Computed values

At the r2SCAN+rVV10 level, Li7NBr4 (Imm2) shows a quadrupole coupling of ⁷Li of 0.745 MHz.

At the r2SCAN+U level, Li₂CoO₂F (P3̄m1, #164) shows a quadrupole coupling of ⁷Li of 0.020 MHz.

At the r2SCAN+U level, LiScMo₃O₈ (P3m1, #156) shows a quadrupole coupling of ⁷Li of 0.137 MHz.